Dy2NiSb4 (P-4m2, tetragonal) / r²SCAN+rVV10, quasi-harmonic to first order / mean linear thermal expansion coefficient at 300 K from r2SCAN: 11.3 10⁻⁶/K / average linear thermal expansion coefficient from 300 to 1000 K calculated with r2SCAN: 11.6 10⁻⁶/K / Grüneisen γ (300 K, r²SCAN): 1.59 / (∂P/∂T)_V at 300 K (r2SCAN): 2.64 MPa/K
defect chalcopyrite cadmium thiogallate(100) / DFT (r2SCAN) / VBM depth below vacuum: 6.57 eV
Ba3Ga3N5 (C2/c, monoclinic) / G0W0 from r²SCAN (with r²SCAN's spin-orbit coupling added) / theoretical smallest direct gap from G0W0 with spin-orbit coupling: 2.70 eV / theoretical Eg,dir − Eg (G0W0+SOC): 0.06 eV
Nb4AlSnC2(10-10) (P-6m2, hexagonal), slab: large / RPBE / energy of oxygen adsorption with the revised Perdew–Burke–Ernzerhof (RPBE) functional: -1.874 eV
calcium-ferrite-type CaGa2O4(101), atoms: as cut / r²SCAN+rVV10 / ionization energy (IE) calculated with a semilocal XC functional: 8.40 eV / χ (semilocal DFT): 4.29 eV
C-type neodymium(III) oxide / DFT (r2SCAN) / formation energy from the elements: -3.64 eV per atom [measured: Nd2O3 (P-3m1): formation enthalpy = -1796.6 kJ/mol (298 K)]
BeCdSn2P4 (I-4, tetragonal) / r²SCANh / magnetic moment: 0.00 Bohr magnetons per atom
γ′-trinickel aluminide(221) (Pm-3m, cubic) / DFT (r2SCAN) / work function φ: 4.54 eV
K2S (P63/mmc) / r²SCAN+rVV10 / bulk modulus B: 24 GPa
Ca3MgV12O32 (C2/m) / hybrid DFT (HSE06) (remark: the magnetic order is undecided) / magnetic moment: 0.08 Bohr magnetons per atom
Zr2TaSi2 (P4/mbm, tetragonal) / anisotropic Eliashberg theory in r²SCAN / superconducting transition temperature from anisotropic Eliashberg theory with the r2SCAN functional: 0.0 K
Nb36IrSi23 (Pmm2, orthorhombic) / DFT (r2SCAN) / bulk modulus B: 205 GPa
Sr2ScSbO6 (P21/c), (001) surface / DFT (r2SCAN) (remark: from the mean of two faces 1.7 eV apart) / χ (semilocal DFT): 0.64 eV / ionization energy (IE) calculated with a semilocal XC functional: 5.25 eV
Ga2SeS2 (I4_1md, tetragonal) / r²SCAN+rVV10 / total (electronic + ionic) dielectric constant ε0 for screening of a point charge: 7.6
Ca2RhZn6 (P-3m1, trigonal) / DFT (r2SCAN) / formation energy from the elements: -0.34 eV per atom
Cu2BeGeTe4 (I-42m, tetragonal) / r²SCAN+rVV10 / formation energy from the elements: -0.17 eV per atom
Hf2Al3C4 (P6_3/mmc, hexagonal) / DFT (LDA) / volume: 11.3 Å3/atom
Y3Si6N11 (P4bm, tetragonal) / G0W0 from r²SCAN (with r²SCAN's spin-orbit coupling added) / theoretical smallest direct gap from G0W0 with spin-orbit coupling: 4.86 eV / theoretical Eg,dir − Eg (G0W0+SOC): 0.05 eV
GdRh3 (Pm-3m, cubic) / DFT (r2SCAN) (remark: the magnetic order is undecided) / maximum local magnetic moment: 7.00 μB / μ_0M_s: 1.24 T / magnitude of the spin polarization at the Fermi level: 13 % / energy of the lowest non-ferromagnetic order relative to the ferromagnetic state: 4 meV per magnetic atom
Ta5Ge3B (P63/mcm) / r²SCAN+rVV10 / Wulff-shape surface energy Σγ_hkl A_hkl/ΣA_hkl: 2.39 J m-2 / percentage area of the main crystallographic form in the equilibrium habit: 36 % / flatness of the equilibrium crystal shape: 1 / elongation of the equilibrium crystal habit: 1.03 / sphericity of the equilibrium crystal shape: 0.97 / nanoparticle formation energy (size 5 nm): -0.245 eV per atom
ilmenite-type lithium niobate (R-3, rhombohedral) / DFT (r2SCAN) / electron polaron level below the CBM: 2.10 eV / self-trapping energy EST for electrons: 0.84 eV / energy level below the CBM of an electron self-trapped on Nb: 2.10 eV
TiTaN (Pmn2_1, orthorhombic) / DFT (r2SCAN) / rigidity modulus: 150 GPa / modulus of elasticity: 374 GPa
Ag2BeSiTe4 (I-4, tetragonal) / QSGW with the vertex / vertex-corrected QSGW band gap: 2.07 eV / smallest direct gap in vertex-corrected quasiparticle self-consistent GW: 2.19 eV
B2 TiCo (Pm-3m) / OFR2 / ρ: 6.67 g/cc / density of states at the Fermi energy: 0.66 per eV per atom